r2SCAN+rVV10 gives monoclinic La4Cu2O (C2/m) a density of 6.86 g/cm³, an energy above competing phases of 37 meV/atom, a cohesive energy of 4.95 eV/atom and a states at Fermi level of 0.72 per eV per atom.
DFT (r2SCAN) predicts that orthorhombic Mg3Ti2O7 (Cmc21) has a density of 3.85 g/cm³, an energy above competing phases of 72 meV/atom and a cohesive energy of 5.99 eV/atom.
In the lab, PbO2 (rutile, P42/mnm) shows a cohesive energy of 232.3 kcal/mol, or 3.358 eV per atom. In the lab, PbO2 (tetragonal, P42/mnm) shows a density of 9375 kg/m³ (293 K). r2SCAN+rVV10 gives PbO2 (Pnma) a density of 10.08 g/cm³, an energy above competing phases of 58 meV/atom, a cohesive energy of 3.90 eV/atom and a states at Fermi level of 0.01 per eV per atom.
DFT (r2SCAN) gives monoclinic CuSn2Sb3 (Cc) a density of 5.81 g/cm³, an energy above competing phases of 19 meV/atom, a cohesive energy of 3.00 eV/atom and a states at Fermi level of 0.05 per eV per atom.
Measurements on K2Cr4O13 (Pc) find a density of 2.66 g/cm³ (X-ray density, X-ray diffraction). r2SCAN+U gives monoclinic K2Cr4O13 (Pc) a density of 2.72 g/cm³ and an energy above competing phases of 40 meV/atom.
DFT (r2SCAN) gives hexagonal Ta2MnAl3 (P63/mmc) a density of 9.05 g/cm³, an energy above competing phases of -35 meV/atom, a cohesive energy of 5.35 eV/atom and a states at Fermi level of 0.47 per eV per atom.
DFT (r2SCAN) predicts that cubic Rb6MgCl8 (Fm-3m) has a density of 2.51 g/cm³, an energy above competing phases of 26 meV/atom and a cohesive energy of 3.31 eV/atom.
DFT (r2SCAN) gives orthorhombic Zr2Zn2Al (Cmmm) a density of 6.34 g/cm³, an energy above competing phases of 20 meV/atom, a cohesive energy of 4.00 eV/atom and a states at Fermi level of 0.43 per eV per atom.
DFT (r2SCAN) gives rhombohedral Ni3Ge2 (R-3m) a density of 8.24 g/cm³, an energy above competing phases of 6 meV/atom, a cohesive energy of 4.61 eV/atom and a states at Fermi level of 0.60 per eV per atom.
r2SCAN+rVV10 predicts that monoclinic Ag3SbTe4 (C2/m) has a density of 7.58 g/cm³, an energy above competing phases of 22 meV/atom, a cohesive energy of 2.86 eV/atom and a states at Fermi level of 0.40 per eV per atom.
r2SCAN+rVV10 predicts that monoclinic VS3 (P21/m) has a density of 3.43 g/cm³, an energy above competing phases of 23 meV/atom and a cohesive energy of 4.33 eV/atom.
hybrid DFT (HSE06) predicts that cubic ordered Sr0.75Ca0.25TiO3 (Im-3m) has a density of 4.87 g/cm³ and an energy above competing phases of 16 meV/atom.
DFT (r2SCAN) predicts that cubic ZrW3N4 (Pm-3m) has a density of 13.69 g/cm³, an energy above competing phases of 572 meV/atom and a states at Fermi level of 0.57 per eV per atom.
DFT (r2SCAN) predicts that monoclinic Y2MoO6 has a density of 5.35 g/cm³, an energy above competing phases of -42 meV/atom and a cohesive energy of 6.64 eV/atom.
DFT (r2SCAN) predicts that orthorhombic Sc2GaP (Cmcm) has a density of 4.07 g/cm³, an energy above competing phases of 8 meV/atom, a cohesive energy of 4.75 eV/atom and a states at Fermi level of 0.47 per eV per atom.
DFT (r2SCAN) predicts that LuScO3 (P63cm) has a density of 6.89 g/cm³, an energy above competing phases of 45 meV/atom and a cohesive energy of 7.19 eV/atom.
DFT (r2SCAN) predicts that trigonal PrRhBr (P-3m1) has a density of 6.18 g/cm³, an energy above competing phases of -13 meV/atom and a states at Fermi level of 0.11 per eV per atom.
DFT (r2SCAN) gives tetragonal In2AlSb3 (I-4m2) a density of 5.19 g/cm³, an energy above competing phases of 10 meV/atom and a cohesive energy of 2.92 eV/atom.
DFT (r2SCAN) predicts that orthorhombic Mn3Ru13 (Amm2) has a density of 11.32 g/cm³, an energy above competing phases of 100 meV/atom, a cohesive energy of 5.67 eV/atom and a states at Fermi level of 0.90 per eV per atom.
DFT (r2SCAN) gives orthorhombic Cs2Te3 (Cmc21) a density of 4.58 g/cm³, an energy above competing phases of -25 meV/atom and a cohesive energy of 2.56 eV/atom.
r2SCAN+rVV10 predicts that cubic Hf3TlC (Pm-3m) has a density of 13.79 g/cm³, a cohesive energy of 6.46 eV/atom and a states at Fermi level of 0.438 per eV per atom.
DFT (r2SCAN) gives orthorhombic UWO5 (P2221) a density of 8.41 g/cm³, an energy above competing phases of 4 meV/atom and a cohesive energy of 6.85 eV/atom.
DFT (r2SCAN) gives orthorhombic Na2Sr3Pd (Cmmm) a density of 2.73 g/cm³, an energy above competing phases of 18 meV/atom and a states at Fermi level of 0.53 per eV per atom.
Experiment gives Al3BC3 (phase not stated) a density of 2.58 g/cm³ (ceramic). r2SCAN+rVV10 predicts that Al3BC3 (P63/mmc) has a density of 2.68 g/cm³, an energy above competing phases of 6 meV/atom and a cohesive energy of 6.02 eV/atom.
DFT (r2SCAN) predicts that ScVO3 (Pnma) has a density of 4.66 g/cm³, an energy above competing phases of 40 meV/atom and a cohesive energy of 6.66 eV/atom.
DFT (r2SCAN) predicts that orthorhombic Pd3Tl2Sb (Cmcm) has a density of 11.53 g/cm³, an energy above competing phases of 30 meV/atom, a cohesive energy of 3.45 eV/atom and a states at Fermi level of 0.47 per eV per atom.
hybrid DFT (HSE06) predicts that orthorhombic Th3OsTe2 (Pnma) has a density of 10.31 g/cm³ and an energy above competing phases of 36 meV/atom.
Experiment gives B2O3 (P3121) a density of 2.56 g/cm³ (B2O3-I (hexagonal)) and a cohesive energy of 6.4718 eV per atom (hexagonal, 0 K). DFT (r2SCAN) gives B2O3-I a density of 2.52 g/cm³, an energy above competing phases of -1284 meV/atom and a cohesive energy of 6.72 eV/atom.
vdW-DF3-opt2 gives Hf2NbTc3 (P4/mmm) a density of 12.37 g/cm³, an energy above competing phases of 1 meV/atom and a states at Fermi level of 0.85 per eV per atom.
In experiments on NaNO2 (Imm2), the density is 2.17 g/cm³ (293 K, from specific gravity). DFT (r2SCAN) gives NaNO2 (Imm2) a density of 2.21 g/cm³, an energy above competing phases of 29 meV/atom and a cohesive energy of 3.82 eV/atom.
DFT (r2SCAN) predicts that La6Rh3Pd (P21/m) has a density of 7.10 g/cm³, an energy above competing phases of 21 meV/atom, a cohesive energy of 5.08 eV/atom and a states at Fermi level of 0.76 per eV per atom.
DFT (r2SCAN) gives Cd2SnSiN4 (Pmn21) a density of 6.53 g/cm³, an energy above competing phases of 118 meV/atom and a cohesive energy of 3.91 eV/atom.